DD-PBE0 on HSE06 geometries gives the Ti–Li complex (Ti_{Al}–Li_{Al}) in wurtzite AlN in No. 186 (charge -2, spin 1/2, about Cs symmetry, nucleus: Al with 4 N at 1.83 to 1.90 Å, 2.95 Å from the atom with the most spin, mean of 2 alike) (remark: the isotropic part lacks core polarization) an isotropic ²⁷Al hyperfine coupling a of 13.0 MHz and an axial ²⁷Al hyperfine coupling b (A∥ = a + 2b) of 0.58 MHz. RPBE//r²SCAN+rVV10 gives the etch step PF3(g) → F (on 1 Ga) + PF2 (on 1 Ga and 1 N), with the surface's Ga-N formed, and Ga-N parted (PF3 breaking its P-F bond) on bare GaN(10-10) (0.99 nm² cell) (remark: not checked against measurements) a reaction energy (from the separated reactants to the product) of -1.13 eV. PBEsol ΔSCF on r²SCAN+rVV10 geometries gives an O atom (in C10H14CuO4; bonded to C, and to Cu of the surface; one of 2 alike) of the adsorbed product of the step Cu(acac)2 → Cu(acac)* + acac* on clean Cu(111) (surface concentration Γ = 1.14 nm⁻²) (remark: not checked against measurements; the product may have lower forms) a core-level O 1s binding-energy shift (relative to O bonded to 2 H in gaseous H2O, after adding the adsorbate-free surface's work function) of -4.04 eV. DFT-r2SCAN gives a Zn atom (neighbours O at 1.89, 1.95 and 2.09 Å; H at 1.61 Å; nearest metal Zn at 2.89 Å; 1.61 Å from the defect) at interstitial H (charge -1; as H on metal; nearest metals Zn at 1.6 Å, Zn at 1.6 Å, Ga at 3.0 Å, Zn at 3.5 Å and Zn at 3.6 Å) in amorphous Ga-Zn-O with Ga:Zn = 1:2 (remark: such values missed their lab check; a learned potential made the glass; usually not the lowest form at this charge; includes a lasting rearrangement of the glass) a quadrupole coupling C_Q of ⁶⁷Zn of 23.0 MHz and a field-gradient asymmetry η of 0.53. DFT-r2SCAN predicts that a Si dangling bond (backed by three Si, a centre of the Pb family) near the interface of SiO₂ on a Si(001) substrate (model #3) (0.9 Å into the Si from interface 1, total charge 0, reaction: Si-F → bare Si + F in a nearby bond) (remark: one path at one site in one model; not checked against measurements) has a reaction energy (final less initial state) of 1.73 eV. r²SCAN with HSE06 band edges predicts that a Rh-for-Zr substitution (Rh_{Zr}) in O₆Pb₂TiZr in No. 160 (chemical potentials referenced to the elemental phases) (remark: not checked against measurements) has a formation energy with Fermi level in mid gap of 8.09 eV and a most stable charge with Fermi level in mid gap of -1 e. DFT-r2SCAN gives an O atom (bonded to 3 In and 1 Zn; 3.39 Å from the defect) at interstitial H (charge +1; as a hydroxyl; nearest metals In at 2.6 Å, In at 2.7 Å, In at 2.8 Å, In at 2.9 Å and Ga at 3.1 Å) in amorphous In-Ga-Zn-O (In:Ga:Zn = 4:2:3) (remark: such values missed their lab check; a learned potential made the glass) a quadrupole coupling C_Q of ¹⁷O of -2.45 MHz and a field-gradient asymmetry η of 0.71. r²SCAN with HSE06 band edges gives a Be-for-Ga substitution (Be_{Ga}) in ordered Ga₀.₇₅Al₀.₂₅P in No. 215 (alloy with ordered site occupancies) (remark: this method missed its lab check) a highest stable charge of 0.00 e and a lowest stable charge of -1 e. B3LYP-D4/C-PCM with no outer waters predicts that [Ti(C₇H₄O₃)(OH)₄]2- (solvent: water) (octahedral, singlet, ligand bound by 1 carboxyl O and 1 phenolic O; ligand, in any protonation state: salicylate) has a O-H bond length of the most positive H of 0.968 Å, a zero-point energy of 385.7 kJ/mol and a coordination number of Ti of 6. DFT-PBEsol gives the band of the rock of GeH3 bonded to Ge (2 modes per cell) at the reacting site after the step GeH4(g) → GeH3* + H* (at the two atoms of one dimer (bare Ge and bare Ge)) on bare germanium (001) surface with a 2×1 reconstruction (2.6 nm² supercell) (remark: not checked against measurements; the product may have lower forms; rough, from few k-points) an infrared intensity (per cell, summed over both in-plane directions) of 14 km/mol. r²SCAN+rVV10 on r²SCAN geometries predicts that an isolated In atom dissolved in a-SiOₓ of composition x = 1.75 (in the 0 charge state, mean over the most stable site of each cell) (remark: not checked against measurements; the glass is a bond-switching model) has a solution energy (against bulk In) of 1.78 eV and a solution energy (against a free In atom) of -0.87 eV. DD-r²SCAN predicts that the H–N complex (Hᵢ–N_{O}) in bixbyite In₂O₃ (N↑ − N↓ equivalent to 1 μB at q = +3 and 0 μB at q = +2, higher-lying local minimum at q = +3) (remark: it has rearranged away from the named sites; one charge is never the lowest (negative U); the pair isn't bound at some charges; one vibration describes it poorly; such barriers missed their lab check, and real ones can be far lower) has a classical capture barrier from the configuration-coordinate curves (electron capture at charge +3) of 0.23 eV and a Marcus capture barrier (electron capture at charge +3) of 0.21 eV.